Simulation summary

DFT-PBEsol gives BaFe2As4O14 (C2/c, No. 15) (remark: not the ground state) a density of 4.476 g/cm³, a mean distance to the nearest neighbour of 1.771 Å, a lattice constant a of 10.99 Å, a lattice constant b of 10.69 Å, a lattice constant c of 9.975 Å and a β of the conventional cell of 101.9 °. DFT (r2SCAN) predicts that TiCr2Pd9 (P4/mmm, No. 123) has a density of 10.41 g/cm³, a mean distance to the nearest neighbour of 2.730 Å, a lattice constant a of 3.888 Å, a lattice constant c of 11.72 Å and a mean distance from the Pd site to its 12 nearest neighbours of 2.753 Å. r2SCAN+rVV10 predicts that Ir3Te4 (R-3m, No. 166) has a density of 11.05 g/cm³, a mean distance to the nearest neighbour of 2.631 Å, a lattice constant a of 3.974 Å, a lattice constant c of 35.83 Å and a mean distance from the Ir site to its 6 nearest neighbours of 2.626 Å. DFT (r2SCAN) gives La4SnTe4 (C2/m) a density of 5.559 g/cm³, a mean distance to the nearest neighbour of 3.235 Å, a lattice constant a of 15.47 Å, a lattice constant b of 4.643 Å, a lattice constant c of 11.41 Å and a β of the conventional cell of 120.3 °. DFT (r2SCAN) predicts that WMoRuCu (Pmm2) has a density of 12.97 g/cm³, a mean distance to the nearest neighbour of 2.674 Å, a lattice constant a of 2.759 Å, a lattice constant b of 4.349 Å, a lattice constant c of 4.742 Å and a mean distance from the Cu site to its 12 nearest neighbours of 2.711 Å. DFT-PBEsol predicts that BeMg2SSe2 (Imm2, No. 44) has a density of 3.170 g/cm³, a mean distance to the nearest neighbour of 2.365 Å, a lattice constant a of 3.851 Å, a lattice constant b of 3.905 Å, a lattice constant c of 17.25 Å and a mean distance from the Mg site to its 4 nearest neighbours of 2.509 Å. hybrid DFT (HSE06) gives YAuOTe (Cmme, No. 67) a density of 8.543 g/cm³, a mean distance to the nearest neighbour of 2.473 Å, a lattice constant a of 5.690 Å, a lattice constant b of 5.714 Å, a lattice constant c of 10.27 Å and a mean distance from the Te site to its 2 nearest neighbours of 2.674 Å. DFT (r2SCAN) predicts that V6InSn (Pm-3, No. 200) has a density of 7.410 g/cm³, a mean distance to the nearest neighbour of 2.536 Å, a lattice constant a of 4.944 Å and a mean distance from the V site to its 14 nearest neighbours of 2.873 Å. DFT (r2SCAN) gives Mn4Fe (I4/m, No. 87) a density of 8.321 g/cm³, a mean distance to the nearest neighbour of 2.423 Å, a lattice constant a of 6.081 Å, a lattice constant c of 2.975 Å and a mean distance from the Mn site to its 14 nearest neighbours of 2.591 Å. DFT (r2SCAN) predicts that BaSrCdLaTe4 (Imma, No. 74) (Imma chemical order, 100% hetero-pairs) has a density of 5.694 g/cm³, a mean distance to the nearest neighbour of 3.220 Å, a lattice constant a of 9.261 Å, a lattice constant b of 13.30 Å and a lattice constant c of 9.346 Å. DFT (r2SCAN) gives K2NiPbO4 (P2/m, No. 10) (AFM, alternating (010) planes) a density of 6.069 g/cm³ and a mean distance to the nearest neighbour of 2.264 Å. rev-vdW-DF2 predicts that VSn2S3Te2Se (Cm) has a density of 5.264 g/cm³, a mean distance to the nearest neighbour of 2.582 Å, a lattice constant a of 13.97 Å, a lattice constant b of 3.541 Å, a lattice constant c of 9.489 Å and a β of the conventional cell of 105.0 °. DFT (r2SCAN) predicts that CoNi4Au3 (Cmmm) has a density of 13.82 g/cm³, a mean distance to the nearest neighbour of 2.583 Å, a lattice constant a of 7.098 Å, a lattice constant b of 7.793 Å, a lattice constant c of 3.844 Å and a mean distance from the Au site to its 12 nearest neighbours of 2.672 Å. rev-vdW-DF2 predicts that TaRe3Se6Te2 (P-6m2, No. 187) has a density of 9.133 g/cm³, a mean distance to the nearest neighbour of 2.594 Å, a lattice constant a of 3.471 Å, a lattice constant c of 25.59 Å and a mean distance from the Re site to its 6 nearest neighbours of 2.535 Å. DFT-PBEsol gives CdCo3O4 (R-3m, No. 166) a density of 7.278 g/cm³, a mean distance to the nearest neighbour of 2.163 Å, a lattice constant a of 5.947 Å, a lattice constant c of 7.894 Å and a mean distance from the Co site to its 6 nearest neighbours of 2.163 Å. rVV10 gives HfWS2Se2 (Cm) a density of 7.423 g/cm³, a mean distance to the nearest neighbour of 2.530 Å, a lattice constant a of 13.58 Å, a lattice constant b of 3.511 Å, a lattice constant c of 6.108 Å and a β of the conventional cell of 116.1 °.